DFT results

HSE06+D3 run on O2SSeTe2 (Pm, No. 6) finished: formation energy referenced to the P21/m phases of TeOSe and TeOS = 2.609 meV/atom